First-principles data

compound & symmetry & system & method & refractive index at 470 nm, if that lies below the direct gap & birefringence at 470 nm, if that lies below the direct gap \\
\hline
calcite lutetium borate & R-3c, No. 167 & gap: HSE06, wavelength: 470, thickness: 500 & r2SCAN with independent particles and HSE06's gap, at 470 nm & 1.805 & 0.057 \\